Calculated properties

Task: estimate the r2SCAN meta-GGA result for ordered Rb0.5Li0.5CuI2 (I222).
Answer: r2SCAN electronic dielectric constant 3.76

Q: What does r2SCAN meta-GGA give for SrSnSiS4 (Ama2)?
A: The r2SCAN electronic dielectric constant is 6.45.

Q: What does r2SCAN meta-GGA give for AgInSe4Zn2 (I-42m)?
A: The r2SCAN electronic dielectric constant is 7.30.

Q: What does r2SCAN meta-GGA give for ordered ZnGe0.5Si0.5As2 (I-4)?
A: The r2SCAN electronic dielectric constant is 12.01.

Q: What does r2SCAN meta-GGA give for AsISe (P2_1/c)?
A: The r2SCAN electronic dielectric constant is 8.76.

Task: estimate the r2SCAN meta-GGA result for In3La3SnTe7 (R3).
Answer: r2SCAN electronic dielectric constant 12.39

Q: What does r2SCAN meta-GGA give for cotunnite-type barium bromide chloride?
A: The r2SCAN electronic dielectric constant is 3.28.

Q: What does r2SCAN meta-GGA give for Cl4In2Mg (I4/mmm)?
A: The r2SCAN electronic dielectric constant is 4.03.

Task: estimate the r2SCAN meta-GGA result for AgZn4Te4Br (R3m).
Answer: r2SCAN electronic dielectric constant 6.98

Q: What does r2SCAN meta-GGA give for rubidium dichloroiodide (RbICl2) (Pa-3)?
A: The r2SCAN electronic dielectric constant is 3.12.

Task: estimate the r2SCAN meta-GGA result for lead orthosilicate (Pb2SiO4) (C2).
Answer: r2SCAN electronic dielectric constant 3.36

Q: What does r2SCAN meta-GGA give for SSe2Y2 (Cmcm)?
A: The r2SCAN electronic dielectric constant is 7.39.

Q: What does r2SCAN meta-GGA give for ordered CaHf0.5Zr0.5N2 (R-3m)?
A: The r2SCAN electronic dielectric constant is 8.35.

Q: What does r2SCAN meta-GGA give for lead(II) oxide (PbO) (C2/c)?
A: The r2SCAN electronic dielectric constant is 6.43.

Q: What does r2SCAN meta-GGA give for CsPSiTe (Cc)?
A: The r2SCAN electronic dielectric constant is 5.17.

Task: estimate the r2SCAN meta-GGA result for GaInSe4Zn (I-4).
Answer: r2SCAN electronic dielectric constant 6.84

Q: What does r2SCAN meta-GGA give for cubic barium titanate?
A: The r2SCAN electronic dielectric constant is 6.04.
As measured, BaTiO3 (P4mm) has an electronic permittivity of 5.8 (from n squared).

Task: estimate the r2SCAN meta-GGA result for rhombohedral potassium niobate.
Answer: r2SCAN electronic dielectric constant 4.87
Experimentally, KNbO3 (Amm2) has an electronic permittivity of 4.5 (single crystal, at 1060 nm, square of refractive index at 1.06 um).

Task: estimate the r2SCAN meta-GGA result for silver hexacyanoiridate (Ag3Ir(CN)6) (Cm).
Answer: r2SCAN electronic dielectric constant 2.90

Q: What does r2SCAN meta-GGA give for potassium trichloride (KCl3) (Pnnm)?
A: The r2SCAN electronic dielectric constant is 3.00.

Q: What does r2SCAN meta-GGA give for LiNaSe2Zn (I-4m2)?
A: The r2SCAN electronic dielectric constant is 5.01.

Task: estimate the r2SCAN meta-GGA result for Cd2Te3Zn (Imm2).
Answer: r2SCAN electronic dielectric constant 7.64

Task: estimate the r2SCAN meta-GGA result for tetragonal zirconium oxysulfide (P4/nmm).
Answer: r2SCAN electronic dielectric constant 9.22

Q: What does r2SCAN meta-GGA give for AgLiSn2Te3 (R3m)?
A: The r2SCAN electronic dielectric constant is 20.66.

Q: What does r2SCAN meta-GGA give for GaTeCl (Pnnm)?
A: The r2SCAN electronic dielectric constant is 5.28.

Q: What does r2SCAN meta-GGA give for ordered NaCd0.5Zn0.5P (Pmmn)?
A: The r2SCAN electronic dielectric constant is 8.77.

Q: What does r2SCAN meta-GGA give for trirutile zinc tantalate?
A: The r2SCAN electronic dielectric constant is 5.10.

Task: estimate the r2SCAN meta-GGA result for defect chalcopyrite cadmium indium telluride (I-4).
Answer: r2SCAN electronic dielectric constant 8.46

Task: estimate the r2SCAN meta-GGA result for AsKSn (P6_3mc).
Answer: r2SCAN electronic dielectric constant 8.73

Q: What does r2SCAN meta-GGA give for Li8O6Zr (R-3)?
A: The r2SCAN electronic dielectric constant is 3.20.

Task: estimate the r2SCAN meta-GGA result for BBr4Na (Cmcm).
Answer: r2SCAN electronic dielectric constant 2.99

Task: estimate the r2SCAN meta-GGA result for lead hafnate (PbHfO3) (Ima2).
Answer: r2SCAN electronic dielectric constant 5.48